We ran r2SCAN on HfIn (P4/mmm) (remark: metallic, and in good metals electrons carry most of the heat) and found that its bulk/shear modulus ratio is 1.78, its longitudinal wave velocity is 4.05 km/s, its vt is 2.30 km/s, its Debye sound velocity vD is 2.55 km/s, its Debye temperature is 274 K and its κL,min is 0.62 W/(m·K). When LaPd2Au2Zn (Cmmm) is calculated with r2SCAN (remark: metallic, and in good metals electrons carry most of the heat), the bulk/shear modulus ratio is 3.25, the longitudinal wave velocity is 3.87 km/s, the vt is 1.81 km/s, the Debye sound velocity vD is 2.04 km/s, the Debye temperature is 226 K and the κL,min is 0.58 W/(m·K).